Calculated properties

[CCSD(T)//PBE0-D3(BJ)] gas-phase reaction VBr4 → VBr3 + Br (remark: the program warned about an electronic state): bond-breaking enthalpy at 298 K = 256.8 kJ/mol
[PBEsol on HSE06 geometries] diamond cubic silicon (space group Fd-3m), N_{i}, charge 0, spin 1/2, about Cs symmetry, nucleus: Si with 4 Si at 2.36 to 2.45 Å, 5.66 Å from the atom with the most spin: net unpaired spin inside the atomic Voronoi polyhedron = 0.053 electrons
[r2SCAN ΔSCF on r2SCAN+rVV10 geometries] pristine Ir(111), O atom (bonded to H and C, and to Ir of the surface; donating an H bond to O) of intact adsorbed acetylacetone (enol), surface concentration Γ = 0.98 nm⁻² (remark: its lab check passed, but had no case like this): binding energy Eb of the oxygen 1s level with respect to the Fermi energy after calibration to one experimental line = 532.07 eV
[r2SCAN-D4//ωB97X-D3(BJ)] gas-phase dissociative electron attachment e⁻ + Zr(OEt)4 → Zr(OEt)3⁻ + OEt (remark: not checked against measurements; a structure keeps a stray imaginary mode): thermochemical threshold Eth(0 K) = 4.40 eV
[r2SCAN+rVV10//rev-vdW-DF2] reaction CN* → C* + N* on Si-terminated tetragonal WSi2(112) (remark: not checked against measurements; the surface itself rearranges): reaction energy with each species adsorbed separately = -0.22 eV
[harmonic transition-state theory on rev-vdW-DF2] decomposition of adsorbed CCCO to adsorbed C2 and adsorbed CO on the Rh(211) surface (remark: this method missed its lab check on barriers): log10 of the forward rate coefficient in s⁻¹ at 200 °C = 8.3, log10 of the forward rate coefficient in s⁻¹ at 300 °C = 9.2, log10 of the forward rate coefficient in s⁻¹ at 400 °C = 9.8, base-10 logarithm of the per-site reverse rate constant in s⁻¹ at 300 °C and unit coverages = 1.6
[HSE06] F interstitial defect in a low-density amorphous InGaZnO4 network (5.24 g cm⁻³), mean across sites, EF at CBM, reservoir ½F2 (remark: a learned potential made the glass; not checked against measurements): energy required to form the defect in charge state -1 = -3.27 eV
[r2SCAN+rVV10] NH-terminated TiN(111) (a full NH monolayer on the sites of the next N layer), reaction N-H* + RuO4 → N-RuO3(OH)*, lateral cell area: 0.93 nm² (remark: not checked against measurements; a structure isn't fully relaxed; other bonds change too): reaction energy to the adsorbed products relative to the separated reactants (annealed surface) = -3.16 eV
[r2SCAN+rVV10] Ir_5 cluster adsorbed on Mo(110), lowest-energy structure lying parallel to the surface: shortest Ir-Ir distance in the cluster = 2.74 angstrom, shortest distance to a surface Mo atom = 2.43 angstrom, Σq_Bader over the cluster atoms = -3.74 e, Σm_Hirshfeld over the cluster atoms (spin only) = 0.0 Bohr magnetons, E_adh (vs. isolated cluster at its as-adsorbed geometry, positive if bound) = 28.60 eV
[HSE06] m-hafnia, V_{O}-V_{O} pair, charge -1, spin 1/2, on the O site with 4 Hf at a mean 2.20 Å and the O site with 4 Hf at a mean 2.20 Å, about Ci symmetry, nucleus: Hf with 7 O at 2.04 to 2.24 Å, 4.05 Å from the atom with the most spin, mean of 2 alike (remark: hardly checked against measurements for such a metal; the orbital term is left out, and may be large; the isotropic part lacks core polarization): isotropic hyperfine coupling constant of ¹⁷⁷Hf = 4.58 MHz, dipolar ¹⁷⁷Hf hyperfine coupling constant T (A∥ = a_iso + 2T) = -0.10 MHz
[PBE0-D3(BJ)] gas-phase reaction Al2Cl6 → 2 AlCl3: ΔH_298K of dissociation = 134.5 kJ/mol, reaction entropy at a temperature of 298 K and a pressure of 1 bar = 169 J/(mol K)
[r2SCAN+rVV10] wurtzite AlN with 8.33% Y on the cation sublattice, the Y atoms occupying only every other basal plane, fully relaxed Al44Y4N48 supercell: effective coordination number (ECN) of Al = 4.0, average bond distance of Al to its bonded neighbors = 1.899 angstrom, effective coordination number (ECN) of Y = 4.1, average bond distance of Y to its bonded neighbors = 2.195 angstrom, effective coordination number (ECN) of N = 3.8, average bond distance of N to its bonded neighbors = 1.906 angstrom
[RPBE] N at the Σ3 symmetric tilt boundary with (112) boundary plane and [1-10] tilt axis in fcc Cu, 1 solute atom per 0.63 nm² (remark: only its sign in r2SCAN was checked against measurements): change in Griffith work of interfacial separation per solute atom (Rice-Wang, negative if embrittling), solute at the energetically preferred site on either fracture surface = -0.75 eV
[rev-vdW-DF2 on r2SCAN+rVV10 geometries] OSG (SiCOH) with one methyl group per three Si atoms (modeled as Si30C10O55H30), reaction Si-O + H2 → Si-H + H-O of one molecule with one Si-O bond, at one 1.63 Å bond in a bridge with Si–O–Si angle 145°, chosen for an energetically low product, nearest neighbours 3 O and 1 C for the attacked Si and 2 Si for the leaving O (remark: barely checked against measurements; the glass is a bond-switching model; probably about 0.2 eV too low, to judge by coupled cluster on molecules): reaction barrier measured from the free molecule and the empty glass = 2.47 eV, Ea (from the molecule's lowest state next to the bond) = 2.54 eV
[a collision-limit estimate on ωB97M(2)//PBE0-D3(BJ)] gas-phase reaction [TaF5]2 → 2 TaF5 (remark: not checked against measurements): log10 k∞ (s⁻¹), upper bound, 200 °C = 6.0, log10 k∞ (s⁻¹), upper bound, 300 °C = 8.2, log10 k∞ (s⁻¹), upper bound, 400 °C = 9.7
[TASK] Al2O3/GaN(0001) interface with a nearby oxygen vacancy, 4.8 Å into amorphous Al2O3 from interface 1 (Ga face, (0001), of GaN), site bonded to 3 Al (remark: one site in one model; a metastable level in HSE06; not converged with the cell's size; a lower structure may be missing; the same calculation in HSE06 missed its lab check): thermodynamic charge transition level ε(+2/+1) referenced to the GaN valence band maximum = 1.52 eV
[ωB97X-D3(BJ)] gaseous CFCl2Br⁻, doublet, anion of: bromodichlorofluoromethane: vibrational zero-point energy = 0.236 eV, lowest normal-mode frequency (harmonic) = 65 cm⁻¹, highest harmonic frequency = 1083 cm⁻¹
[PBEsol at r2SCAN's lattice] 4H-silicon carbide, Sc_{Si}-Si_{C} pair, 4H polytype, charge 0, C3v symmetry, local vibrational mode: the only one, 2-fold degenerate, in a phonon gap (remark: its lab check passed, but had no case like this): harm. freq. = 624 cm⁻¹
[ωB97X-D3(BJ)] gaseous GaMe(CF3)⁻, singlet, anion of: methyl(trifluoromethyl)gallium: Hirshfeld charge of the gallium atom = -0.14 e, total Hirshfeld charge of the methyl group = -0.36 e, Hirshfeld partial charge of the trifluoromethyl (CF₃) ligand = -0.49 e
[r2SCAN+rVV10] wurtzite ZnO with Mg on 50% of the cation sites, with the dopants filling whole columns along c, stress-free, Zn24Mg24O48 cell (remark: not checked against measurements): open-circuit longitudinal sound velocity along the c axis = 7.10 km/s
[r2SCAN on HSE06 geometries] w-aluminum nitride, V_{Al}-H_{i} pair, charge -1, spin 1/2, about Cs symmetry, nucleus: N with 3 Al at 1.87 Å, with the most spin (remark: in a test radical the isotropic part was over 25% off the all-electron value): a_iso(¹⁴N) = 45.4 MHz, ¹⁴N anisotropic hyperfine constant b (A∥ = a + 2b) = 33.2 MHz
[r2SCAN-D4//ωB97X-D3(BJ)] gas-phase dissociative ionization e⁻ + GaCl2(NHtBu) → GaCl2 + NHtBu⁺ (rearranged) + 2 e⁻ (remark: not checked against measurements): thermochemical threshold Eth(0 K) = 8.25 eV
[LAK on r2SCAN geometries] amorphous InGaZnO_x (In/Ga/Zn molar ratio 10/1/1), O atom (bonded to 3 In; 3.86 Å from the defect) at an O vacancy holding one H (charge +1; as H on metal; the missing O was bonded to 3 In and 1 Zn; nearest metals In at 2.1 Å, In at 2.2 Å, Zn at 2.4 Å, In at 2.8 Å and In at 3.4 Å) (remark: such values missed their lab check; a learned potential made the glass; the sign means little, as η is near 1): ¹⁷O quadrupolar coupling constant C_Q = -4.26 MHz
[DD-r2SCAN] cubic scandia (space group Ia-3), V_{O}-V_{Sc} pair, lowest-energy configuration for each charge state (remark: not checked against measurements): relaxation volume in charge state -2 with the Fermi level at the valence band maximum = 6.6 Å^3, Ω_rel for q = -2 with EF at the conduction-band minimum = 4.0 Å^3
[r2SCAN on HSE06 geometries] HfSiO4 (space group I41/amd), Si on Hf's site, charge -1, spin 1/2, about C1 symmetry, nucleus: O with 2 Si at 1.66 to 1.74 Å and 1 Hf at 2.29 Å, 1.74 Å from the atom with the most spin: quadrupolar coupling constant χ of oxygen-17 = -4.83 MHz, net unpaired spin inside the atomic Voronoi polyhedron = 0.046 electrons
[PBEsol] Sr-Zr co-doped wurtzite GaN with 4.17% Sr and 4.17% Zr on the cation sites, single-domain, fully relaxed Ga44Sr2Zr2N48 supercell, one special quasi-random structure (remark: the same calculation in r2SCAN+rVV10 missed its lab check): piezoelectric charge constant d33 = 4.3 pm/V, piezoelectric charge constant d31 = -2.0 pm/V, piezoelectric charge constant d15 = -3.8 pm/V, effective piezoelectric coefficient d33,f of a clamped film along c = 3.00 pm/V
[r²SCAN] interstitial O near the interface of amorphous Al2O3 on amorphous InGaZn4O7, 0.6 Å into the amorphous InGaZn4O7 from interface 2, bonded to 1 In + 1 O + 1 Zn at charge 0, bonded to 1 Al + 2 In + 1 Zn at charge -2 (remark: one site in one model; a metastable level in HSE06; the glass itself may hold the carrier; not converged with the cell's size; the same calculation in HSE06 missed its lab check): Et − Ev (0/-1), a-InGaZn4O7 = 0.71 eV, Et − Ev (-1/-2), a-InGaZn4O7 = 0.60 eV
[PBE0-D3(BJ)/SMD//B3LYP-D4] F⁻-assisted hydrolysis of the Si–O bond in Si(OH)3-OSi(OH)3 (SiO2 cluster model) in aqueous solution, explicit solvation by 3 further H2O, 1 mol dm⁻³ etchant, by an associative mechanism (remark: this method missed its lab check): relative Gibbs energy of the pre-reactive complex (25 °C, separated reactants as zero) = -16.9 kJ/mol, Gibbs free energy of the intermediate (adduct) relative to the separated reactants at 25 °C = 51.2 kJ/mol, Gibbs free energy of TS2 (Si–O bond cleavage with H transfer) relative to the separated reactants at 25 °C = 55.1 kJ/mol, Gibbs energy ΔG of the post-reactive complex relative to the reactants at infinite separation (25 °C) = -10.1 kJ/mol
[r2SCAN+rVV10] oxygen-deficient Al-doped rutile TiO2 (2 Ti-site Al and 1 O vacancy in 8 f.u.), lowest-energy arrangement considered, +1% biaxial epitaxial strain, (001) film, space group Cm, No. 8 (remark: not checked against measurements): calculated Eg = 2.56 eV
[r2SCAN+rVV10] w-GaN:(Mg,O) with Mg substituting 4.17% of cations and O substituting 4.17% of anions, zero external stress, random alloy modelled by one Ga46Mg2N46O2 SQS: mean Ga charge state from Bader partitioning, positive for electron loss = 1.67 e, mean Mg charge state from Bader partitioning, positive for electron loss = 1.70 e, mean N charge state from Bader partitioning, positive for electron loss = -1.68 e, mean O charge state from Bader partitioning, positive for electron loss = -1.42 e
[transition-state theory on HSE06-D3(BJ)//r2SCAN+rVV10] OH- and NH-terminated β-Si3N4(0001) (6.0 OH/nm², 6.0 NH/nm²), tetrakis(dimethylamido)molybdenum adsorbed, 1.50 nm² supercell, gas pressure 10 Pa (remark: not checked against measurements; the slab has a lower form): log10(θ) at adsorption-desorption equilibrium for the intact molecule, 250 °C, reactions ignored = -5.2
[RPBE//rev-vdW-DF2] reaction SiH2SiH2* → 2 SiH2* on Si/Ti-terminated C54-TiSi2(131) (axes a < b < c) (remark: not checked against measurements): reaction energy with each species adsorbed separately = -0.90 eV